Computed values

[r2SCAN meta-GGA] ordered Bi2Te2.5S0.5, isolated sheet (remark: doubtful: it includes the strain energy of another functional's geometry): enthalpy of mixing from the two-dimensional end members Bi2Te3 and Bi2S3 of the same structure type = 19.88 meV per atom